When MnCoSn2 in Fm-3m ((111) biaxial strain, ε = -1.6%) is calculated with DFT (PBEsol) (remark: not the ground state), the lattice parameter a is 6.370 Å, the calculated density is 9.062 g/cm^3, the average nearest-neighbor distance ⟨dNN⟩ is 2.709 Å, the shortest center-to-vertex distance in the Mn coordination polyhedron is 2.718 Å, the largest Mn–ligand distance in the first coordination shell is 2.875 Å and the εzz (z normal to the (111) plane) is 5.843 %.
We ran PBE+U on Na2Cr2MnO7 in P-42_1m and found that its lattice parameter a is 8.407 Å and its c-axis lattice parameter is 5.259 Å.